Simulation summary

Within HSE06, the (Nb_{Mo} + H_{i}) complex in 2H-MoS2 (remark: shallow levels aren't counted) is found to have a q (only stable state) of 0 e.